According to r2SCAN, C₄Ti₆Zn (#63) has an interband contribution to ε_2 at 3 eV of 16 and an interband contribution to ε_2 at 5 eV of 10.
According to r2SCAN, MnNi₂ (#63) has an average QTAIM atomic volume of Mn of 10.6 Å^3 and an average QTAIM atomic volume of Ni of 12.0 Å^3.
According to r2SCAN, B₄CrTh (#55) has an ω_p of 2.37 eV, an rms band velocity at the Fermi level of 3.23 ×10⁵ m/s, a λ × ρ_0 of 30.7 ×10⁻¹⁶ Ω m², a lowest Drude plasma frequency of 1.67 eV, a maximum plasma energy ħω_p of 3.02 eV and a ρ × λ (best axis) of 20.1 ×10⁻¹⁶ Ω m².
At the r2SCAN level, NiPtTi₂ (#59) shows an interband contribution to ε_2 at 3 eV of 22 and an interband contribution to ε_2 at 5 eV of 9.5.